First-principles data

Within r2SCAN with HSE06 band edges, Ir replacing Zn (IrZn) in zincblende zinc sulphide (under the most favourable growth conditions for the dopant, Δμ_Ir = 0 eV and Δμ_Zn = -1.12 eV relative to the elemental phases) (remark: not checked against measurements) is found to have a defect formation energy of the +2 charge state for EF at the valence band edge of 0.95 eV, a defect formation energy of the +1 charge state for EF at the valence band edge of 1.44 eV, a defect formation energy of the 0 charge state for EF at the valence band edge of 2.51 eV, a defect formation energy of the -1 charge state for EF at the valence band edge of 5.07 eV, a defect formation energy of the -2 charge state for EF at the valence band edge of 8.37 eV and a defect formation energy of the -3 charge state for EF at the valence band edge of 12.10 eV. Within r2SCAN+rVV10 with HSE06 band edges, P on As's site in Al2SbAs [P-4m2] (an ordered alloy, in the growth that favours it most, with chemical potentials relative to the elements of -0.98 eV for P and -0.74 eV for As) (remark: not checked against measurements) is found to have a defect formation energy of the 0 charge state for EF at the valence band edge of 0.16 eV and a ΔHf (EF = E_VBM + Eg/2) of 0.16 eV. Si replacing N (SiN) in Al7BN8 [Cm, #8] (chemically ordered alloy, host site 2a with 1 B/3 Al coordination, d_avg = 1.83 Å, in the growth limit that most favors the defect, μ_Si = 0 eV and μ_N = -2.69 eV vs. the elements) was studied in r2SCAN with HSE06 band edges (remark: the host itself is unstable; the chemical potentials are unsure; not checked against measurements), where its defect formation energy of the +2 charge state for EF at the valence band edge equals 0.82 eV, its defect formation energy of the +1 charge state for EF at the valence band edge equals 3.16 eV, its defect formation energy of the 0 charge state for EF at the valence band edge equals 5.61 eV and its defect formation energy of the -1 charge state for EF at the valence band edge equals 8.86 eV. Within r2SCAN with HSE06 band edges + a polaron self-interaction correction, K on Be's site in wurtzite BeO [P63mc] (in the growth that favours it most, with chemical potentials relative to the elements of -1.59 eV for K and -4.85 eV for Be) (remark: not converged with the cell's size; not checked against measurements) is found to have a defect formation energy of the 0 charge state for EF at the valence band edge of 6.41 eV. Interstitial Pt in In4AsP3 [P-43m] (an ordered alloy, in the growth that favours it most, with chemical potentials relative to the elements of -1.37 eV for Pt) was studied in r2SCAN+rVV10 with HSE06 band edges (remark: a lower state may be missing; an unsure finite-size correction; not checked against measurements), where its defect formation energy of the +3 charge state for EF at the valence band edge equals 3.09 eV. Within r2SCAN with HSE06 band edges, an interstitial Pd atom (Pd_{i}) in normal spinel magnesium aluminum oxide (under the most favourable growth conditions for the dopant, Δμ_Pd = 0 eV relative to the elemental phase) (remark: a lower state may be missing; the guest may have taken a host atom's site; an unsure finite-size correction; not checked against measurements) is found to have a defect formation energy of the +4 charge state for EF at the valence band edge of -2.66 eV. Sc replacing Al (ScAl) in zincblende aluminium phosphide (under the most favourable growth conditions for the dopant, Δμ_Sc = -3.39 eV and Δμ_Al = -1.49 eV relative to the elemental phases) was studied in r2SCAN with HSE06 band edges (remark: the defect may not keep this charge in a larger cell; not checked against measurements), where its defect formation energy of the -1 charge state for EF at the valence band edge equals 4.42 eV. Ca replacing Al (CaAl) in AlGa3P4 [P-43m, #215] (ordered alloy, at the chemical-potential limit that minimizes the defect formation energy, μ_Ca = -2.4 eV and μ_Al = -1.25 eV referenced to the elements) was studied in r2SCAN with HSE06 band edges + a polaron self-interaction correction (remark: not converged with the cell's size; not checked against measurements), where its defect formation energy of the 0 charge state for EF at the valence band edge equals 3.07 eV.